{"formula": "rutile SnO2", "sg": "P42/mnm, No. 136", "case": "face: (3 0 1)", "xc": "r2SCAN+rVV10", "area fraction of {301} facets in the Wulff shape [%]": 7}